First-principles data

Crystal, Symmetry, Case, Functional, Remark, Result
Ta6Mo, I4/mmm, "substitutional Nb impurity at the Ta site (site 2 of 3), 1 in 30", HSE06, -, density of states within about 0.4 eV of the Fermi level 0.940 states/eV per atom
MgRh2ZnGa2, P-3m1, "neutral Mg-site vacancy, 36-atom cell", GGA-PBEsol, -, density of states within about 0.4 eV of the Fermi level 0.420 states/eV per atom
Au7CuIn2Sb2, Fmmm, -, AM05, -, density of states within about 0.4 eV of the Fermi level 0.380 states/eV per atom
TaNb2, Cmmm, -, r²SCAN, -, density of states within about 0.4 eV of the Fermi level 1.334 states/eV per atom
NiTeO2, R-3m, -, GGA-PBEsol, -, density of states within about 0.4 eV of the Fermi level 0.550 states/eV per atom; largest spin moment on one atom 1.247 μB
Na3HgF6, R3, "neutral Na-site vacancy (site 1 of 3), 30-atom cell", GGA-PBEsol, "doubtful: the average over energy may be far from the value at the Fermi level itself, and can even change the other way", density of states within about 0.4 eV of the Fermi level 0.568 states/eV per atom
CaPd12, P6/mmm, "substitutional Cd impurity at the Pd site (15-fold site), 2.78% Cd", N12, -, density of states within about 0.4 eV of the Fermi level 1.390 states/eV per atom
VMnCo6, Amm2, -, GGA-PBEsol, -, density of states within about 0.4 eV of the Fermi level 1.294 states/eV per atom
Zr3PtN, Cmcm, "neutral Zr-site vacancy (15-fold site), 30-atom cell", GGA-PBEsol, -, density of states within about 0.4 eV of the Fermi level 0.661 states/eV per atom
Nb2W2Mo3C7, P3m1, -, r²SCAN+SOC, -, density of states within about 0.4 eV of the Fermi level 0.346 states/eV per atom
Mg4Y5Ag, P4/mmm, -, r²SCAN, -, density of states within about 0.4 eV of the Fermi level 0.928 states/eV per atom
1T'-TaTe2, C2/m, "substitutional Se impurity at the Te site (site 3 of 3), 1 in 18", rev-vdW-DF2, -, density of states within about 0.4 eV of the Fermi level 0.405 states/eV per atom
CaZn, P63/mmc, -, HSE06, -, density of states within about 0.4 eV of the Fermi level 0.597 states/eV per atom
Ru2CoNiAl4, P4/mmm, -, HSE06, -, density of states within about 0.4 eV of the Fermi level 0.181 states/eV per atom
Nb2PtRh5, Fmm2, close pair, GGA-PBEsol, "doubtful: the average over energy may be far from the value at the Fermi level itself, and can even change the other way", density of states within about 0.4 eV of the Fermi level 0.586 states/eV per atom
Nb6FeSn2, P31m, "neutral Nb vacancy (13-fold site), 27-atom cell", r²SCAN, -, density of states within about 0.4 eV of the Fermi level 0.729 states/eV per atom
Cd5SSe4, I4/m, -, OFR2, -, density of states within about 0.4 eV of the Fermi level 0.302 states/eV per atom
CrMnRh6, P4/mmm, "substitutional W impurity at the Cr site, 1 in 4", r²SCAN, -, density of states within about 0.4 eV of the Fermi level 0.975 states/eV per atom; spin polarisation near the Fermi level 27.34 %; net spin moment of the cell 17.32 μB; largest spin moment on one atom 3.655 μB
Nb2RuPd5, Pbam, -, OFR2, -, density of states within about 0.4 eV of the Fermi level 0.642 states/eV per atom
Pd12Ag3Ge, P4/mmm, "neutral Ge antisite on the Pd site (site 2 of 5), 32-atom cell", r²SCAN, -, density of states within about 0.4 eV of the Fermi level 0.725 states/eV per atom
NbCo4Al, F-43m, -, GGA-PBEsol, -, density of states within about 0.4 eV of the Fermi level 1.230 states/eV per atom; spin polarisation near the Fermi level -13.20 %; largest spin moment on one atom 0.274 μB
Ir7Al, Fm-3m, "Zn substituting for Al, 1 in 4", LDA, doubtful, density of states within about 0.4 eV of the Fermi level 0.814 states/eV per atom
V3C, Cmcm, "Nb substituting for V (15-fold site), 1 in 18", HSE06, -, density of states within about 0.4 eV of the Fermi level 0.351 states/eV per atom
Ga5AlN5As, Cm, -, r²SCAN, -, density of states within about 0.4 eV of the Fermi level 0.036 states/eV per atom
MgSc2InN, P4/mmm, "neutral In antisite on the Sc site, 30-atom cell", HSE12+SOC, -, density of states within about 0.4 eV of the Fermi level 0.112 states/eV per atom
YFeB, P4/nmm, "neutral B-site vacancy, 24-atom cell", HISS, -, density of states within about 0.4 eV of the Fermi level 0.372 states/eV per atom; spin polarisation near the Fermi level -4.74 %; net spin moment of the cell 12.83 μB; largest spin moment on one atom 2.319 μB
rock-salt NbC, Fm-3m, -, WC, -, density of states within about 0.4 eV of the Fermi level 0.358 states/eV per atom
L12 Ni3Sn, -, "substitutional Y impurity at the Sn site, 1 in 8", HSE06, -, density of states within about 0.4 eV of the Fermi level 0.461 states/eV per atom
HfZrGe2, Pmc21, "substitutional Ga impurity at the Ge site (next to 2 Ge, 4 Hf and 3 Zr), 1 in 16", HSE06, -, density of states within about 0.4 eV of the Fermi level 0.254 states/eV per atom
Ga3BN2P2, P3m1, -, r²SCAN, -, density of states within about 0.4 eV of the Fermi level 0.046 states/eV per atom
FeCoNi4S8, I-4m2, "neutral S-site vacancy (next to 1 Co and 3 Ni), 28-atom cell", MS-B86bl, -, density of states within about 0.4 eV of the Fermi level 0.589 states/eV per atom
ZnIn2, Fm-3m, -, BLYP, doubtful, density of states within about 0.4 eV of the Fermi level 0.331 states/eV per atom